Calculated properties

With HSE06 on r2SCAN geometries, we obtain for the 24 Ga atoms in amorphous indium gallium zinc oxide with an atomic ratio of In:Ga:Zn = 3:2:1 (melt-quench model no. 6, without defects) (remark: such values missed their lab check; a learned potential made the glass) a mean size of the quadrupole coupling C_Q of ⁷¹Ga (over all) of 16.6 MHz, a mean size of the quadrupole coupling C_Q of ⁷¹Ga (over the 18 bonded to 4 O) of 16.6 MHz and a mean size of the quadrupole coupling C_Q of ⁷¹Ga (over the 5 bonded to 5 O) of 14.6 MHz. Calculations on the 36 Ga atoms in amorphous In-Ga-Zn oxide (In:Ga:Zn = 1:2:1) (defect-free, quenched sample 8) with r2SCAN meta-GGA (remark: such values missed their lab check; a learned potential made the glass) yield a mean size of the quadrupole coupling C_Q of ⁷¹Ga (over all) of 14.3 MHz, a mean size of the quadrupole coupling C_Q of ⁷¹Ga (over the 18 bonded to 4 O) of 14.6 MHz and a mean size of the quadrupole coupling C_Q of ⁷¹Ga (over the 16 bonded to 5 O) of 13.9 MHz. With r2SCAN meta-GGA, we obtain for the 48 Ga atoms in non-crystalline Ga-Zn oxide of metal composition Ga:Zn = 2:1 (melt-quench model no. 4, without defects) (remark: such values missed their lab check; a learned potential made the glass) a mean size of the quadrupole coupling C_Q of ⁷¹Ga (over all) of 16.6 MHz, a mean size of the quadrupole coupling C_Q of ⁷¹Ga (over the 39 bonded to 4 O) of 17.5 MHz and a mean size of the quadrupole coupling C_Q of ⁷¹Ga (over the 9 bonded to 5 O) of 12.7 MHz. With HSE06 on r2SCAN geometries, we obtain for the 24 Ga atoms in non-crystalline In-Ga oxide of metal composition In:Ga = 2:1 (melt-quench model no. 7, without defects) (remark: such values missed their lab check; a learned potential made the glass) a mean size of the quadrupole coupling C_Q of ⁷¹Ga (over all) of 20.0 MHz, a mean size of the quadrupole coupling C_Q of ⁷¹Ga (over the 14 bonded to 4 O) of 21.9 MHz and a mean size of the quadrupole coupling C_Q of ⁷¹Ga (over the 10 bonded to 5 O) of 17.3 MHz. Calculations on the 14 Ga atoms in amorphous In-Ga-Zn oxide (In:Ga:Zn = 3:1:1) (defect-free, quenched sample 5) with HSE06 on r2SCAN geometries (remark: such values missed their lab check; a learned potential made the glass) yield a mean size of the quadrupole coupling C_Q of ⁷¹Ga (over all) of 16.9 MHz, a mean size of the quadrupole coupling C_Q of ⁷¹Ga (over the 9 bonded to 4 O) of 19.5 MHz and a mean size of the quadrupole coupling C_Q of ⁷¹Ga (over the 4 bonded to 5 O) of 13.3 MHz.